## gas-phase reaction MoO2Br2 + Si(OCH3)(OSiH3)3 → MoO2(CH3O)Br + SiBr(OSiH3)3, second reactant: a molecular model of a methoxy group; surface modeled: silica
ωB97M-V//ωB97X-D3(BJ) results
remark: not checked against measurements
enthalpy change of the reaction at 298 K: 32.1 kJ/mol
ΔG_rxn (100 °C, 1 bar): 28.6 kJ/mol
ΔG_rxn (200 °C, 1 bar): 27.7 kJ/mol
ΔG_rxn (300 °C, 1 bar): 26.7 kJ/mol
ΔG_rxn (400 °C, 1 bar): 25.7 kJ/mol

## gas-phase oxidative addition MoCp2 + SiH2Cl2 → Mo(SiH2Cl)Cp2Cl
PW6B95-D3(BJ)//ωB97X-D3(BJ) results
remark: the same calculation in ωB97M-V missed its lab check on transition metals' reaction enthalpies
enthalpy change of the reaction at 298 K: -146.1 kJ/mol

## gas-phase reaction Si3H8 → SiH(SiH3) + SiH4
r2SCAN-D4//PBE0-D3(BJ) results
remark: the program warned about an electronic state
reaction enthalpy ΔHr at T = 298 K: 246.2 kJ/mol

## gas-phase oxidative addition of H2 to RhCl(CO) to form RhH2Cl(CO)
PBE0-D3(BJ)//ωB97X-D3(BJ) results
remark: the same calculation in ωB97M-V missed its lab check on transition metals' reaction enthalpies
enthalpy change of the reaction at 298 K: -117.5 kJ/mol

## gas-phase reaction GeMe3(OiPr) → GeHMe3 + Me2CO
ωB97M(2)//PBE0-D3(BJ) results
remark: not checked against measurements
reaction enthalpy ΔHr at T = 298 K: 92.1 kJ/mol

## gas-phase reaction SiH3(NHiPr) → SiH2 + iPrNH2
ωB97M(2)//PBE0-D3(BJ) results
remark: not checked against measurements
reaction enthalpy ΔHr at T = 298 K: 273.7 kJ/mol

## gas-phase reaction NiHCl → Ni + HCl
CCSD(T)//PBE0-D3(BJ) results
remark: not checked against measurements; a ground state's spin is unsure; a large T1 diagnostic
reaction enthalpy ΔHr at T = 298 K: 170.8 kJ/mol

## gas-phase insertion reaction of SiH2 with ZrF4 giving Zr(SiH2F)F3
PBE0-D3(BJ)//ωB97X-D3(BJ) results
remark: the same calculation in ωB97M-V missed its lab check on transition metals' reaction enthalpies
enthalpy change of the reaction at 298 K: -128.9 kJ/mol

## gas-phase reaction Al(C2H5)2F → Al(C2H5)F + C2H5
ωB97M-V//PBE0-D3(BJ) results
remark: not checked against measurements
reaction enthalpy ΔrH at T = 298 K: 327.8 kJ/mol

## gas-phase reaction InMe2Cl + NH3 → InMeCl(NH2) + CH4
ωB97M-V//PBE0-D3(BJ) results
remark: not checked against measurements
reaction enthalpy ΔHr at T = 298 K: -29.8 kJ/mol
reaction free energy at 298 K and 1 bar: -29 kJ/mol
reaction free energy at 500 K and 1 bar: -29 kJ/mol
reaction free energy at 700 K and 1 bar: -29 kJ/mol

## gas-phase formation of SiHCl2SiCl3 and SiHCl3 from SiH2Cl2 and Si2Cl6 by silylation
ωB97M-V//ωB97X-D3(BJ) results
remark: not checked against measurements
enthalpy change of the reaction at 298 K: 1.1 kJ/mol
ΔG_rxn (100 °C, 1 bar): -4.6 kJ/mol
ΔG_rxn (200 °C, 1 bar): -6.2 kJ/mol
ΔG_rxn (300 °C, 1 bar): -7.9 kJ/mol
ΔG_rxn (400 °C, 1 bar): -9.6 kJ/mol

## the gas-phase reaction AlH2(N(CH3)2) → AlH3 + CH3NCH2
r2SCAN-D4//PBE0-D3(BJ) results
remark: the same calculation in ωB97M-V missed its lab check
reaction enthalpy ΔrH at T = 298 K: 198.3 kJ/mol

## gas-phase reaction Se(nPr)2 → SeH(nPr) + propene
CCSD(T)//PBE0-D3(BJ) results
remark: not checked against measurements
reaction enthalpy ΔHr at T = 298 K: 81.9 kJ/mol

## the gas-phase oxidative addition Ru(cod)(CO)2 + NH3 → RuH(NH2)(cod)(CO)2, cod: 1,5-cyclooctadiene
PBE0-D3(BJ)//ωB97X-D3(BJ) results
remark: the same calculation in ωB97M-V missed its lab check on transition metals' reaction enthalpies
enthalpy change of the reaction at 298 K: 10.3 kJ/mol

## gas-phase formation of Mo(SiCl3)Cl3 and HCl from MoCl4 and SiHCl3 by silylation
PW6B95-D3(BJ)//ωB97X-D3(BJ) results
remark: not checked against measurements
enthalpy change of the reaction at 298 K: 70.2 kJ/mol

## gas-phase reaction Rh(C5Me5)(CO)2 + NH3 → Rh(NH2)(CO)2 + C5Me5H
ωB97M(2)//PBE0-D3(BJ) results
remark: not checked against measurements
reaction enthalpy ΔHr at T = 298 K: 214.9 kJ/mol

## gas-phase reaction cod → cyclo[CCH2CH2CHCHCH2CH2CH] + H, cod: 1,5-cyclooctadiene
optB88-vdW//PBE0-D3(BJ) results
remark: not checked against measurements
reaction enthalpy ΔrH at T = 298 K: 422.7 kJ/mol

## gas-phase reaction ZrCl4 + HF → ZrFCl3 + HCl
r2SCAN-D4//PBE0-D3(BJ) results
remark: not checked against measurements
reaction enthalpy ΔHr at T = 298 K: -24.7 kJ/mol

## the gas-phase reaction Ir(acac)(CO)2 → Ir(CO)2 + acac, acac: acetylacetonate
RPBE//PBE0-D3(BJ) results
remark: not checked against measurements; spin-orbit coupling is treated only roughly
reaction enthalpy ΔrH at T = 298 K: 377.0 kJ/mol

## gas-phase reaction CH3N(CH3)CH2CH2NCH2 → CH3N(CH3)CHCH2 + CH2NH
r2SCAN-D4//PBE0-D3(BJ) results
remark: not checked against measurements
reaction enthalpy ΔrH at T = 298 K: 52.6 kJ/mol

## gas-phase reaction Ru(chd)(CO)2 + Si(OOH)(OSiH3)3 → RuH(OOSi(OSiH3)3)(chd)(CO)2, second reactant: a molecular model of a hydroperoxide; surface modeled: silica; chd: 1,3-cyclohexadiene
PBE0-D3(BJ)//ωB97X-D3(BJ) results
remark: not checked against measurements; a species has a lower, rearranged form
enthalpy change of the reaction at 298 K: -25.0 kJ/mol

## homogeneous gas reaction in which TiBr4 and SiH2Cl2 swap ligands to yield TiHBr3 and SiHBrCl2
PBE0-D3(BJ)//ωB97X-D3(BJ) results
remark: not checked against measurements
enthalpy change of the reaction at 298 K: 89.4 kJ/mol

## gas-phase reaction Zn(OiPr)2 + H2S → Zn(OiPr)(SH) + iPrOH
ωB97M-V//PBE0-D3(BJ) results
remark: not checked against measurements
reaction enthalpy ΔHr at T = 298 K: -56.1 kJ/mol
reaction free energy at 298 K and 1 bar: -67 kJ/mol
reaction free energy at 500 K and 1 bar: -76 kJ/mol
reaction free energy at 700 K and 1 bar: -86 kJ/mol

## gas-phase protolysis Ru(C2H5)Cp(CO)2 + HCOOH → Ru(C2H5)(HCOO)(CO)2 + CpH
r2SCAN-D4//ωB97X-D3(BJ) results
remark: the same calculation in ωB97M-V missed its lab check on transition metals' reaction enthalpies
enthalpy change of the reaction at 298 K: 71.0 kJ/mol